DFT results

Within r²SCAN, the Al vacancy on Al/Y-terminated D019 Al3Y(0001) (unreconstructed surface) (remark: this method missed its lab check on pure metals' adatoms; this ideal face wouldn't be stable in equilibrium) is found to have a migration barrier of 0.84 eV and an activation energy of diffusion, formation plus migration (stoichiometric crystal at 300 °C) of 1.20 eV.
Within RPBE, Ni monovacancy diffusion within the plane of the Σ3(112)[11̄0] STGB in NiAl (CsCl prototype) (remark: not checked against measurements; may depend on the cell's width) is found to have a migration barrier (along [1-10]) of 1.62 eV, a migration barrier (along [11-1]) of 1.97 eV, a migration barrier in the easiest direction minus the bulk's of -0.76 eV and a migration barrier in the easiest direction minus the bulk's, plus the segregation energy of -0.77 eV.
Within RPBE, an Al interstitial (Alᵢ) in Al₃Ta in I4/mmm (tetragonal D0_22-ordered, space group I4/mmm (No. 139)) (remark: the same calculation in r2SCAN missed its lab check on diffusion in compounds) is found to have a migration barrier (in the basal plane) of 1.03 eV, an activation energy of diffusion, formation plus migration (in the basal plane, stoichiometric crystal at 300 °C) of 4.96 eV, a migration barrier (along c) of 1.59 eV and an activation energy of diffusion, formation plus migration (along c, stoichiometric crystal at 300 °C) of 5.51 eV.
Auᵢ migration in Ge-I (path: the lowest for long-range travel, charge +1) was studied in r²SCAN (remark: an unconfirmed saddle), where its migration barrier equals 0.27 eV.
Within r²SCAN, Geᵢ migration in bixbyite Y₂O₃ (path: the lowest for long-range travel, charge +4) (remark: not checked against measurements) is found to have a migration barrier of 2.01 eV, a migration volume (positive if pressure raises the barrier) of -6.7 Å³, a slope of the migration barrier with tensile biaxial strain in the (001) plane (minimum over orientations) of -71 meV/%, a slope of the migration barrier with tensile biaxial strain in the (001) plane (maximum over orientations) of 156 meV/%, a slope of the migration barrier with tensile strain under uniaxial stress along [110] (minimum over orientations) of -103 meV/% and a slope of the migration barrier with tensile strain under uniaxial stress along [110] (maximum over orientations) of 124 meV/%.
diffusion of the Al self-interstitial in bulk CsCl-type IrAl was studied in PBEsol (remark: not checked against measurements), where its migration barrier equals 0.51 eV.
diffusion of the Rh vacancy in bulk RhAl was studied in PBEsol (remark: the same calculation in r2SCAN missed its lab check), where its migration barrier equals 3.57 eV.
Within r²SCAN, interstitial Zr in Zr2Si in I4/mcm (remark: this method missed its lab check on diffusion in compounds; a lower path may exist) is found to have a migration barrier (in the basal plane) of 0.36 eV and an activation energy of diffusion, formation plus migration (in the basal plane, stoichiometric crystal at 300 °C) of 6.65 eV.